Simulation summary

Q: What does HSE06-D3(BJ)//r2SCAN+rVV10 give for the reaction O-Mn(EtCp)* + N2H4 → O-Mn(NHNH2)* + EtCpH (co-reactant's ligand exchange; following O-H* + Mn(EtCp)2 → O-Mn(EtCp)* + EtCpH; the grafted Mn is bonded to one O and one OH of the surface) on α-cristobalite SiO<sub>2</sub>(101) with 4.9 single Si-OH groups per nm² (1.63 nm² cell) (remark: not checked against measurements)?
A: The reactant adsorption energy (negative if bound) is -0.90 eV, the reaction energy with both reactants and products at infinite separation is 0.87 eV, the E<sub>rxn</sub> with the gaseous product still adsorbed, relative to the separated reactants is -0.04 eV and the desorption energy E<sub>des</sub> (gaseous product) is 0.90 eV.